Computed values

compound & space group & case & method & remark & result \\
\hline
melilite-type Ba2ZnGe2OS6 & - & - & r2SCAN & signs depend on the cell's orientation & ions' part of the Pockels coefficient (r63) 0.59 pm/V; ions' part of the Pockels coefficient (r41) 0.40 pm/V \\
BiNiTaO6 & P42nm & - & r²SCAN+U & - & highest phonon frequency 796 cm-1; mean phonon frequency 347 cm-1; Debye temperature of the mean phonon frequency 666 K; widest phonon gap 66 cm-1; zero point energy 64.5 meV/atom; isochoric specific heat at 298 K 0.319 J/(g K) \\
rhombohedral bismuth triselenide & R-3m & - & r²SCAN+rVV10 & - & mean linear thermal expansion (1000 K) 14.8 ppm/K \\
ScMo2AlC2 & P63/mmc & - & r2SCAN & - & phonon energy below which half of the resistivity at 77 K lies 18 meV \\
Ca4ZnO5 & I4 & - & r2SCAN & - & strongest Raman line 399 cm-1; strongest Raman line percent of area 32; strongest Raman line efficiency 33 ×10⁻⁹ per cm per sr; total Raman efficiency 100 ×10⁻⁹ per cm per sr; mean electronic permittivity 3.77 \\
SrAg2O4 & I41/a & - & r2SCAN & - & rms displacement along one axis at 298 K (Ag) 0.071 Å; rms displacement along one axis at 298 K (Sr) 0.083 Å; rms displacement along one axis at 298 K (O) 0.088 Å \\
ordered ZrSb0.5P0.5 & P63/mmc & - & r2SCAN & - & highest phonon frequency 379 cm-1; mean phonon frequency 200 cm-1; Debye temperature of the mean phonon frequency 385 K; widest phonon gap 113 cm-1; zero point energy 37.3 meV/atom; isochoric specific heat at 298 K 0.272 J/(g K) \\
SrZrSi3O9 & P-6c2 & - & r2SCAN & - & vibrational free energy (50 K) 88 meV/atom; vibrational free energy (100 K) 87 meV/atom; vibrational free energy (200 K) 79 meV/atom; vibrational free energy (298 K) 65 meV/atom; vibrational free energy (600 K) -10 meV/atom; vibrational free energy (1000 K) -161 meV/atom \\
MgGaAlS4 & I-4 & - & r2SCAN & - & highest polar longitudinal frequency 490 cm-1 \\
Ba4CoNbO8 & Cmmm & - & r²SCAN+U & - & highest phonon frequency 738 cm-1; mean phonon frequency 268 cm-1; Debye temperature of the mean phonon frequency 514 K; widest phonon gap 54 cm-1; zero point energy 49.8 meV/atom; isochoric specific heat at 298 K 0.357 J/(g K) \\
Ba2SrRuO6 & I4/m & T = 300 K & r2SCAN & - & frequency below which heat is carried (50%) 109 cm-1; frequency below which heat is carried (90%) 405 cm-1 \\
Sr3LaMn2W2O12 & P1 & - & HSE06 & - & electronic permittivity 4.65; refractive index 2.16; birefringence 0.054; reflectance below the gap 0.134; electronic polarisability 34.2 Å³ per formula unit \\
Ca2MnGaS5 & Cmc21 & T = 300 K & r2SCAN & - & frequency below which heat is carried (50%) 65 cm-1; frequency below which heat is carried (90%) 163 cm-1 \\
AgV(SO4)2 & R-3 & - & r²SCAN+U & without LO-TO splitting & highest zone-center phonon frequency 1258 cm⁻¹ \\
Cs3MnBr5 & I4/mcm & - & r²SCAN+U+rVV10 & - & percent change of axes for 1 percent of volume (a) 0.40; percent change of axes for 1 percent of volume (c) 0.20 \\
AgMgIrF6 & P-31c & - & r2SCAN & - & isochoric specific heat at 298 K 0.428 J/(g K) \\
CaMg2(PO4)2 & P-3 & - & r2SCAN & - & isochoric specific heat at 298 K 0.766 J/(g K) \\
ordered CdTe0.75Se0.25 & R3m & - & r²SCAN + spin-orbit coupling & The undoped crystal's own electrons and holes change the coefficient by 10 μV/K or more up to 10¹⁹ per cm³ at 900 K, and the second set's often at heavier doping and lower temperature too. Those values hang on the gap, and on giving electrons and holes the same relaxation time. r2SCAN usually makes a gap too narrow. HSE06 gives these bands a gap of 0.91 eV & undoped carriers of each sign (300 K) 4.5e+13 per cm³; undoped carriers of each sign (600 K) 3.7e+16 per cm³; undoped carriers of each sign (900 K) 4.8e+17 per cm³ \\
Sr2InRuO6 & P21/c & - & r2SCAN & - & rms displacement at 298 K (Sr, a) 0.085 Å; rms displacement at 298 K (Sr, b) 0.088 Å; rms displacement at 298 K (Sr, c) 0.085 Å; rms displacement at 298 K (In, a) 0.061 Å; rms displacement at 298 K (In, b) 0.060 Å; rms displacement at 298 K (In, c) 0.063 Å \\
Sr4PdO6 & R-3c & hole-type charge carriers & HSE06 + spin-orbit coupling & - & Seebeck coefficient at 600 K (doping 1e+18 per cm³) 716 μV/K; Seebeck coefficient at 600 K (doping 1e+19 per cm³) 518 μV/K; Seebeck coefficient at 600 K (doping 1e+20 per cm³) 325 μV/K; Seebeck coefficient at 600 K (doping 1e+21 per cm³) 153 μV/K \\
Ba2Sr(PO4)2 & R-3m & electrons & HSE06 + spin-orbit coupling & - & Seebeck coefficient at 600 K (doping 1e+18 per cm³) -696 μV/K; Seebeck coefficient at 600 K (doping 1e+19 per cm³) -498 μV/K; Seebeck coefficient at 600 K (doping 1e+20 per cm³) -302 μV/K; Seebeck coefficient at 600 K (doping 1e+21 per cm³) -125 μV/K \\
Ag2GeTe2S & Cmc21 & hole-type charge carriers & HSE06 + spin-orbit coupling & - & highest power factor over relaxation time (with a coefficient of at least 100 microvolt per K, 300 K) 6.5 ×10¹⁰ W/(m K² s) \\
Sr3BiN & P63/mmc & - & r²SCAN and r²SCAN+rVV10 & - & highest polar longitudinal frequency 451 cm-1 \\
Sr6BiAl(BO3)6 & R-3 & free carriers (electrons) & r²SCAN + spin-orbit coupling & The electrons are so heavy that they may hop rather than move in bands, which the calculation assumes & Seebeck coefficient at 600 K (doping 1e+18 per cm³) -731 μV/K; Seebeck coefficient at 600 K (doping 1e+19 per cm³) -532 μV/K; Seebeck coefficient at 600 K (doping 1e+20 per cm³) -332 μV/K; Seebeck coefficient at 600 K (doping 1e+21 per cm³) -118 μV/K \\